{"compound": "(102)-oriented YBC₅ surface", "space_group": "#38", "method": "r2SCAN", "E_surf [J/m2]": 1.42}
{"compound": "Rb₃Bi₂SbF₁₂", "space_group": "#33", "method": "r²SCAN, an upper bound", "energy gain from the polar distortion [meV per atom]": 4.0, "polarisation switching energy barrier E_b [meV per atom]": 16.8}
{"compound": "TcI3", "space_group": "Pmmn", "system": "gap: HSE06, wavelength: 589, thickness: 30", "method": "r²SCAN+rVV10 with independent particles and HSE06's gap", "α(589 nm) [per μm]": 10.80, "photovoltaic efficiency limit for an absorber thickness of 30 nm [%]": 17.5, "high-frequency dielectric constant ε_∞ in the independent-particle approximation": 8.17}
{"compound": "MgSi₈C₈", "space_group": "#166", "system": "temperature: 300", "method": "r2SCAN", "r2SCAN BTE lattice thermal conductivity along c at room temperature [W/m·K]": 48.35}
{"compound": "Co₃PtGa₅", "space_group": "#160", "method": "r2SCAN", "density ρ [g/cm3]": 9.86, "formation energy with respect to competing phases [meV per atom]": 44, "cohesive energy (E_coh) [eV per atom]": 4.08, "D(E_F) [per eV per atom]": 0.31}
{"compound": "InGa3N4", "space_group": "Pmn21", "method": "r2SCAN", "density ρ [g/cm3]": 6.41, "formation energy with respect to competing phases [meV per atom]": 19, "cohesive energy (E_coh) [eV per atom]": 4.26}
{"compound": "SrMo4O8", "space_group": "P-1", "method": "r2SCAN", "cell volume per atom [Å^3/atom]": 14.0}
{"compound": "MgGa₂SnAs₄", "space_group": "#82", "method": "an optimally tuned hybrid with spin-orbit coupling", "computed band-gap energy [eV]": 0.92}
{"compound": "(001)-oriented HgZn₂AsI₃ surface", "space_group": "#25", "method": "r²SCAN+rVV10", "remark": "may be polar", "E_surf [J/m2]": 0.33}
{"compound": "BaLaScZrO₆", "space_group": "#4", "method": "r2SCAN", "net magnetic moment μ [μ_B/atom]": 0.00}
{"compound": "(211)-oriented SmNiB₄ surface", "space_group": "#55", "system": "treated as non-magnetic", "method": "r2SCAN", "workfunction [eV]": 3.66}
{"compound": "MgBeTi₂V₂O₈", "space_group": "#20", "method": "r²SCAN+U", "energy by which FM order is favored over the best competing order [meV per magnetic atom]": -231}